| crystal | space group | functional | remark | formation energy referenced to the Ibam phases of SiO2 and GeO2 [meV atom⁻¹] |
|---|---|---|---|---|
| Si2GeO6 | Ima2 | MACE-MPA-0 (machine-learned potential) | doubtful: the cell and its end members may not have kept one structure | 2.282 |